formula & space group & case & theory & remark & surface formation energy [J m-2] \\
\hline
PbTe$_{3}$Tl$_{4}$ (101) surface & I4/mcm & - & r2SCAN meta-GGA & - & 0.19 \\
Nb$_{2}$ScSi$_{2}$ (111) surface & P4/mbm & - & r2SCAN meta-GGA & - & 2.34 \\
Ga$_{3}$Na$_{3}$O$_{12}$Te$_{2}$ garnet (110) surface & - & - & r2SCAN meta-GGA & may be polar & 1.57 \\
Cu3Au-type Ir$_{3}$V (211) surface & - & - & DFT (PBEsol) & - & 3.44 \\
Zr7Co3 & P63mc & (21-31) surface, no spin & r2SCAN meta-GGA & - & 1.88 \\
CdCu$_{2}$S$_{2}$SiTe$_{2}$ (111) surface & Fmm2 & - & r2SCAN meta-GGA & - & 0.33 \\
ISZr (010) surface & Cmcm & - & r2SCAN+rVV10 & - & 0.09 \\
Ba$_{2}$Ge (001) surface & Pnma & - & r2SCAN meta-GGA & - & 0.44 \\